Compound, System, Theory, Remark, Result
amorphous InGaZnO₄ quenched at 3 K/ps, "In atom (bonded to 6 O; 3.98 Å from the defect) at an O vacancy (charge +2; the missing O was bonded to 1 In, 2 Ga and 1 Zn; nearest metals In at 2.2 Å, Zn at 2.4 Å, Ga at 2.5 Å, Ga at 2.8 Å and In at 3.1 Å)", HSE06 on r2SCAN geometries, "such values missed their lab check, which had only other elements; a learned potential made the glass", C_Q(¹¹⁵In) -93 MHz
Heusler InAg₂Li, geometry optimized at the r²SCAN level, PBEsol + Boltzmann transport with a constant mean free path, not checked against measurements, "orbital contribution to the transverse MR ratio (3-axis avg., B·λ = 100 T·nm) 0.80 %; orbital contribution to the transverse MR ratio (3-axis avg., B·λ = 1000 T·nm) 21 %; longitudinal Lorentz-force magnetoresistance Δρ/ρ_0 (three-axis mean, B × mean free path = 100 T nm) 0.30 %; longitudinal Lorentz-force magnetoresistance Δρ/ρ_0 (three-axis mean, B × mean free path = 1000 T nm) 9.6 %"
"substrate-free TiO₂ film (tetragonal rutile, P42/mnm) with (001) orientation and 10 layers of cations", adsorbate-free, r2SCAN on r2SCAN+rVV10 geometries, not checked against measurements, surface energy σ (mean of both faces) 1.44 J/m^2; absolute value of the vacuum-level discontinuity across the film 0.01 eV
O interstitial at the asymmetric 22° (10 9̄ 1̄ 7)/(5 1̄1 6 7) grain boundary in hcp Ru, "136 sites prescreened with a machine-learned potential, this one at rank 114 from the most stable, 0.84 solute atoms per square nanometre", r²SCAN, -, minimum O-Ru distance 1.97 Å; Q_Bader of solute O -1.00 e; Voronoi volume of the oxygen solute atom 10.0 Å³